Simulation summary

Crystal, Symmetry, System, Functional, Remark, Result
GaAlO3, Pmn21, -, DFT-r2SCAN, doubtful, hole eff. mass (directional harmonic avg.) 2.433 m0
Cs2SiCl2F4, I4/mmm, under biaxial strain of -1% in the (110) plane, DFT-PBEsol, -, hole eff. mass (directional harmonic avg.) 2.056 m0; energy relative to the unstrained structure 0.536 meV per atom; ⟨σ∥⟩ (tension positive) -0.181 GPa
CsKTeCl6, F-43m, under biaxial strain of +3% in the (111) plane, vdW-DF-C09, -, hole eff. mass (directional harmonic avg.) 1.744 m0; energy relative to the unstrained structure 6.382 meV per atom; ⟨σ∥⟩ (tension positive) 1.120 GPa
Li2TaNbO6, R3, -, DFT-PBE, -, hole eff. mass (directional harmonic avg.) 2.125 m0
Rb4HCl3, P4/mmm, -, DFT-r2SCAN, -, hole eff. mass (directional harmonic avg.) 2.071 m0
Sr2GaSbO6, Fm-3m, under biaxial strain of -1% in the (110) plane, RPBE, doubtful: the gap is so narrow that the bands may be inverted, hole eff. mass (directional harmonic avg.) 1.035 m0
BaCaHf2O6, Fm-3m, keeping the BaCaTi2O6 lattice, rSCAN, doubtful, hole eff. mass (directional harmonic avg.) 1.151 m0
NaLiTaNbO6, R3, under biaxial strain of -1.6% in the (0001) plane, DFT-PBE, -, hole eff. mass (directional harmonic avg.) 2.518 m0; energy relative to the unstrained structure 4.365 meV per atom; ⟨σ∥⟩ (tension positive) -3.522 GPa
PZT 60/40, R3m, "under biaxial strain of +2.4% in the (0001) plane, other dimensions fixed", DFT (LDA), -, hole eff. mass (directional harmonic avg.) 1.908 m0
PbTi2SnO6, P4/mmm, external pressure of 6 GPa, DFT-PBE, -, hole eff. mass (directional harmonic avg.) 0.402 m0
BaSrTi2O6, I4mm, +2.4% biaxial strain in the (001) plane, GLLB-SC, doubtful, hole eff. mass (directional harmonic avg.) 1.772 m0
CdI2-type magnesium iodide, P-3m1, "under biaxial strain of +2.4% in the (0001) plane, other dimensions fixed", vdW-DF2, -, hole eff. mass (directional harmonic avg.) 0.638 m0; energy relative to the unstrained structure 7.753 meV per atom; ⟨σ∥⟩ (tension positive) 1.406 GPa
Ga2Al3BN6, P3m1, -, DFT-PBE, -, hole eff. mass (directional harmonic avg.) 0.687 m0
Pb4SSe2Te, C2/m, -, DFT-PBEsol, doubtful, hole eff. mass (directional harmonic avg.) 0.110 m0
WMo3S4Se4, Pm, under biaxial strain of +1% in the (001) plane, rev-vdW-DF2, -, hole eff. mass (directional harmonic avg.) 0.856 m0; energy relative to the unstrained structure 2.650 meV per atom; ⟨σ∥⟩ (tension positive) 2.335 GPa
Li3AgC2O6, C2/m, external pressure of 12 GPa, DFT-PBEsol, doubtful, hole eff. mass (directional harmonic avg.) 1.409 m0